First-principles data

CaRuB4 (Pbam) by r2SCAN meta-GGA -> imaginary part of the interband dielectric function at 3 eV 13, imaginary part of the interband dielectric function at 5 eV 7.5
BaCuSe2 (P4/nmm) by r2SCAN+rVV10 -> bare plasma frequency ωpl 3.47 eV, vF,rms 5.98 ×10⁵ m/s, figure of merit ρ0λ 26.6 ×10⁻¹⁶ Ω m², ωp,min 1.21 eV, maximum plasma energy ħω_p 4.17 eV, ρλ along the most favorable axis 19.2 ×10⁻¹⁶ Ω m²